When indium(III) arsenide (InAs) (space group F-43m) (shear plane (111), shear direction [11-2], isotropic tension held at 2 GPa, remaining stresses relaxed, with the hydrostatically expanded crystal as the stress and strain reference) is calculated with DFT-r2SCAN, the volume change (at 1.4% shear strain) is 0.0 %, the volume change (at 3.5% shear strain) is 0.0 %, the volume change (at 7% shear strain) is -0.1 %, the volume change (at 10.5% shear strain) is -0.3 %, the volume change (at 14% shear strain) is -0.5 % and the volume change (at 17.5% shear strain) is -0.8 %.

We ran DFT-r2SCAN on beryllium telluride (BeTe) (space group F-43m) (shear plane (111), shear direction [1-10], remaining stresses zero) and found that its volume change (at 38.5% shear strain) is -1.3 % and its volume change (at 40.2% shear strain) is -1.0 %.